DFT results

We ran MACE-MPA-0 (machine-learned potential) on a neutral Co vacancy (V_Co) (site 5 of 5) in orthorhombic TiTaRuCo₅ [Pmm2] (supercell size: 32 atoms, reference: pure elements) and found that its formation energy is 1.90 eV.
When a neutral In vacancy (V_In) in rhombohedral Ti₂InS [R3m] (supercell size: 28 atoms, reference: pure elements) is calculated with MACE-MPA-0 (machine-learned potential), the formation energy is 1.93 eV.